crystal & system & functional & remark & result \\
\hline
clean (110) surface of tungsten & ZrCl4 adsorbed on a full inhibitor layer of aniline (bound by aniline → C6H6N* + ½ H2; 2.7 per nm²), 1.48 nm² of surface per supercell & transition-state theory on rev-vdW-DF2//r²SCAN+rVV10 & not checked against measurements; with estimated vibrations & molecular desorption activation energy from the local Arrhenius slope at 250 °C 0.52 eV; log10 k_des (k_des in s⁻¹) for desorption of the intact molecule at 150 °C 11.4; log10 k_des (k_des in s⁻¹) for desorption of the intact molecule at 250 °C 12.6 \\
pristine TiN(100) & reaction [C4H7O2]* + MoCl5 → Cl* + [C4H7O2]MoCl4* at a full inhibitor layer of butanoic acid (bound by nPrCOOH → C4H7O2* + ½ H2; 5.6 per nm²), cell footprint 1.78 nm², gas pressure set to 10 Pa & transition-state theory on rev-vdW-DF2//r²SCAN+rVV10 & not checked against measurements; each molecule is taken to wait as the bound ion; from a constrained structure, not a true saddle; the adsorbed precursor is ionized, so this holds only at about one per cell; with estimated vibrations & E_a(from adsorbed state, 400 °C) in the Arrhenius rate law 3.83 eV; log10 of the forward rate constant from the adsorbed state (s⁻¹) at 400 °C -17.9 \\
bare Cu(111) & reaction HfCp(NMe2)3 → C11H22HfN3* + H* (by C-H scission; HfCp(NMe2)3 = (cyclopentadienyl)tris(dimethylamido)hafnium) at a full inhibitor layer of (dimethylamino)dimethyl(octyl)silane (bound by SiMe2(nOct)(NMe2) → SiC12H28N* + ½ H2; 1.3 per nm²), 1.48 nm² cell, gas at 10 Pa & transition-state theory on optB88-vdW//r²SCAN+rVV10 & not checked against measurements; a product has no bond to the surface, and might desorb; assumes that the H is carried off; the inhibitors move aside, over an unknown barrier; with estimated vibrations & log₁₀ of the net reaction rate per surface site (s⁻¹) at 150 °C, side reactions ignored -7.2; log₁₀ of the net reaction rate per surface site (s⁻¹) at 250 °C, side reactions ignored -6.4; log₁₀ of the net reaction rate per surface site (s⁻¹) at 350 °C, side reactions ignored -5.7 \\
amorphous HfO2 with 6.7 OH per nm² & reaction SiH3Cl → SiH3* + Cl*, 1.19 nm² cell, gas at 10 Pa & transition-state theory on ωB97M-V//r²SCAN+rVV10 & r2SCAN+rVV10 missed its lab check on sticking probabilities; a lower path may exist; an adduct forms first, over the path's highest saddle; one patch of a glass that a learned potential made & E_a(from adsorbed state, 250 °C) in the Arrhenius rate law 0.05 eV; log10 of the forward rate constant from the adsorbed state (s⁻¹) at 250 °C 12.0; base-10 logarithm of the per-site forward rate in s⁻¹ at 250 °C, assuming no reverse reaction 3.7 \\
α-cristobalite SiO2(101) with 4.9 Si-H per nm² & reaction Si-H* + RuCp2 → Si-Ru(C5H5)* + CpH (RuCp2 = bis(cyclopentadienyl)ruthenium), 1.63 nm² cell, gas at 10 Pa & transition-state theory on HSE06-D3(BJ)//r²SCAN+rVV10 & r2SCAN+rVV10 missed its lab check on sticking probabilities & E_a(from adsorbed state, 250 °C) in the Arrhenius rate law 2.45 eV; log10 of the forward rate constant from the adsorbed state (s⁻¹) at 250 °C -10.1; log10(k_rev/s⁻¹) at 250 °C 11.6; log10 of the fraction of impinging molecules that react at 250 °C -22.5 \\
clean (0001) surface of ruthenium & reaction Cu(dmap)2 → Cu(dmap)* + dmap* (Cu(dmap)2 = bis(1-dimethylamino-2-propoxo)copper), cell footprint 1.57 nm², gas pressure set to 10 Pa & transition-state theory on optB88-vdW//r²SCAN+rVV10 & r2SCAN+rVV10 missed its lab check on sticking probabilities; a higher saddle may lie on the way; the adsorbed molecule has a nearly broken bond; the product can fall back, so it assumes a further step that takes 1 s; with estimated vibrations & log₁₀ of the net reaction rate per surface site (s⁻¹) at 150 °C, side reactions ignored -0.6; log₁₀ of the net reaction rate per surface site (s⁻¹) at 250 °C, side reactions ignored 1.8; log₁₀ of the net reaction rate per surface site (s⁻¹) at 350 °C, side reactions ignored 1.8; log₁₀ of the net reaction rate per surface site (s⁻¹) at 450 °C, side reactions ignored 1.4 \\